Computed values

Calculations on the TS for inward diffusion of P at Cu(100) (1.7 phosphorus atoms per square nanometre, between its most stable site on the surface and its most stable site 2.15 to 4.3 Å down) with rev-vdW-DF2 (remark: the saddle leads to a state with a displaced host atom) yield a maximum relaxation distance of any host atom of 0.52 Å and an elastic energy of the host crystal of 2.19 eV.